With DFT-r2SCAN, we obtain for Mo2C (space group P-31m) an electrical resistivity along the a axis at 300 K of 48 micro-ohm cm and a ρ<sub>c</sub>(300 K) of 50 micro-ohm cm. Experimentally, Mo2C (hexagonal, P63/mmc) has a resistivity of 41 μΩ cm (single crystal, along c, approximate, annealed at 2200 C for 4 h). Experimentally, Mo2C (phase not stated) has a resistivity of 97 μΩ cm.

With DFT-r2SCAN, we obtain for TmAgSn (space group No. 186) an electrical resistivity along the a axis at 300 K of 22 micro-ohm cm and a ρ<sub>c</sub>(300 K) of 63 micro-ohm cm.

With DFT-r2SCAN, we obtain for YScAu<sub>4</sub> (space group No. 123) an electrical resistivity along the a axis at 300 K of 12 micro-ohm cm and a ρ<sub>c</sub>(300 K) of 12 micro-ohm cm.

Calculations on Hf<sub>2</sub>SnC MAX phase with PBEsol + spin-orbit coupling yield an electrical resistivity along the a axis at 300 K of 13 micro-ohm cm and a ρ<sub>c</sub>(300 K) of 29 micro-ohm cm.

Calculations on La<sub>6</sub>Sn<sub>3</sub>O<sub>2</sub> (space group No. 139) with DFT-r2SCAN yield an electrical resistivity along the a axis at 300 K of 61 micro-ohm cm and a ρ<sub>c</sub>(300 K) of 440 micro-ohm cm.

Calculations on Y<sub>3</sub>HfN<sub>4</sub> (space group No. 65) with DFT-r2SCAN yield an electrical resistivity along the a axis at 300 K of 15 micro-ohm cm, an electrical resistivity along the b axis at 300 K of 16 micro-ohm cm and a ρ<sub>c</sub>(300 K) of 15 micro-ohm cm.

With DFT-r2SCAN, we obtain for LaPdSi (space group No. 109) an electrical resistivity along the a axis at 300 K of 73 micro-ohm cm and a ρ<sub>c</sub>(300 K) of 110 micro-ohm cm.

With DFT-r2SCAN, we obtain for Nb5AlP2 (space group I4/mcm) an electrical resistivity along the a axis at 300 K of 37 micro-ohm cm and a ρ<sub>c</sub>(300 K) of 29 micro-ohm cm.

With DFT-r2SCAN, we obtain for YNi<sub>4</sub>As<sub>2</sub> (space group No. 136) an electrical resistivity along the a axis at 300 K of 57 micro-ohm cm and a ρ<sub>c</sub>(300 K) of 26 micro-ohm cm.

Calculations on 1T-CoTe<sub>2</sub> with PBEsol + spin-orbit coupling yield an electrical resistivity along the a axis at 300 K of 20 micro-ohm cm and a ρ<sub>c</sub>(300 K) of 46 micro-ohm cm.

Calculations on ZrNbP (space group No. 62) with DFT-r2SCAN yield an electrical resistivity along the a axis at 300 K of 34 micro-ohm cm, an electrical resistivity along the b axis at 300 K of 43 micro-ohm cm and a ρ<sub>c</sub>(300 K) of 33 micro-ohm cm.

Calculations on Sr<sub>2</sub>Pt<sub>2</sub>Cu (space group No. 71) with PBEsol + spin-orbit coupling yield an electrical resistivity along the a axis at 300 K of 18 micro-ohm cm, an electrical resistivity along the b axis at 300 K of 12 micro-ohm cm and a ρ<sub>c</sub>(300 K) of 24 micro-ohm cm.